Computed values

## Ag [Fm3̄m], substitutional Cr on the Ag site at the maximum of the generalized stacking fault energy (GSFE) curve for 1/6[112̄] slip on the (111) plane
DFT-r2SCAN results
Bader charge of Cr (on the site nearest the fault plane): 0.74 e
distance from Cr to its nearest atom (on the site nearest the fault plane): 2.83 Å
Bader charge of Cr (far from the fault): 0.74 e
distance from Cr to its nearest atom (far from the fault): 2.896 Å
relaxation volume (far from the fault): -0.6 Å³

## surface-bound CH₃CO on IrSi (011) in the b < a < c axis setting, Si-terminated
rev-vdW-DF2 results
shortest bond from adsorbate C to surface Ir: 1.97 Å
shortest bond from adsorbate C to surface Si: 2.38 Å
shortest bond from adsorbate O to surface Si: 1.80 Å
longest C-H bond length within the adsorbate: 1.10 Å
C-C bond length within the adsorbate: 1.49 Å
C-O bond length within the adsorbate: 1.31 Å

## hydroxylated bixbyite In2O3(111), with 3.4 bridging OH per nm², C atom (in C2H5S; bonded to 2 H, C and S) of reacted EtSH (split into C2H5S (on In) and H (on O)), coverage 0.56 per nm²
r2SCAN on r2SCAN+rVV10 geometries results
remark: other products may be lower
Bader charge of C (ground state): -0.04 e
Bader charge of C (with the core hole, counting its charge): -1.05 e
adsorbate's gain of Bader electrons with the core hole (which overstates the charge transfer): 0.21

## O₂ on a free-standing WS₂ monolayer, molecular adsorbate, areal density 0.72 nm⁻²
r2SCAN+rVV10 results
deformation energy of the surface: 0.00 eV
deformation energy of the adsorbate: 0.00 eV
interaction energy of the deformed adsorbate and surface: -0.11 eV
nonlocal dispersion term of the adsorption energy: -0.08 eV
zero-point energy change on adsorption: 0.01 eV
highest harmonic wavenumber of the adsorbate: 1621 cm-1

## diamond cubic Si [Fd3̄m], substitutional Zn atom (Zn_Si), lowest-energy configuration for each charge state
DFT-r2SCAN results
relaxation volume (charge -2, Fermi level at the valence band top): 1.0 Å³
relaxation volume (charge -2, Fermi level at the conduction band bottom): 6.7 Å³
slope of the formation energy with tensile biaxial strain in the (001) plane (charge -2, Fermi level at the valence band top): -8 meV/%
slope of the formation energy with tensile strain under uniaxial stress along [110] (charge -2, Fermi level at the valence band top): -4 meV/%

## amorphous In-Ga-Zn oxide (In:Ga:Zn = 2:1:1), O atom (bonded to 3 Ga and 1 Zn; to 2 Ga and 1 Zn without the defect; 2.48 Å from the defect) at an O vacancy holding two H (charge 0; as two H on metals; the missing O was bonded to 1 In, 1 Ga and 2 Zn; nearest metals In at 1.9 Å, Ga at 2.0 Å, Zn at 2.1 Å, Zn at 2.2 Å and Zn at 3.6 Å)
HSE06 on r2SCAN geometries results
remark: such values missed their lab check; a learned potential made the glass
quadrupole coupling C_Q of ¹⁷O: 3.99 MHz

## the gas-phase reaction Zn(C2H5)Cl → Zn(C2H5) + Cl
a collision-limit estimate on ωB97M(2)//PBE0-D3(BJ) with Lindemann falloff results
remark: not checked against measurements
log10 of an upper bound on the rate constant in s⁻¹ (300 °C, in 100 Pa of N2): -24.4

## SiHCl* → SiCl* + H* on Mo(321)
optB88-vdW//rev-vdW-DF2 results
remark: the same calculation in rev-vdW-DF2 missed its lab check
activation barrier from the adsorbed reactant: 0.06 eV